We ran r²SCAN on the (11-20) face of rhombohedral CoRu in R-3m, no. 166 (5.2 Å slab) and found that its density of states within about 0.2 eV of the Fermi level is 1.172 states/eV per atom, its spin polarisation near the Fermi level is 4.84 % and its largest spin moment on one atom is 1.894 μB.